DFT results

Calculations on calcium yttrium tungsten oxide (CaY4W2O12) [C2/m] with DFT-r2SCAN yield a cell volume per atom of 13.4 A^3/atom. With DFT-r2SCAN, we obtain for NiSn4Te2 [P-3m1] a formation enthalpy of -0.09 eV atom⁻¹. With DFT-r2SCAN, we obtain for strontium tantalum fluoride (SrTaF7) [P21/m] a net magnetic moment μ of 0.00 μ_B/atom. With DFT-r2SCAN, we obtain for lutetium zirconium carbide (Lu2Zr11C12) [P-1] a K0 of 197 GPa. With r2SCAN+U, at the ground state's structure, we obtain for Gd8Lu4Al17Si3O45N3 [P1] a predicted Ce³⁺ 5d level position below the host CBM of 0.35 eV. With DFT-r2SCAN, we obtain for praseodymium copper germanide (Pr2CuGe6) [C2/m] (remark: 4f moments left out) a net magnetic moment μ of 0.00 μ_B/atom. With r2SCANh, we obtain for lithium niobium molybdenum selenide (Li3NbMo2Se4) [P-1] a net magnetic moment μ of 0.00 μ_B/atom. Calculations on the (310) surface of yttrium bismuth antimonide (Y4Bi3Sb) [Pm-3m] with r2SCAN+rVV10 yield a γ_surf of 0.91 J/m2.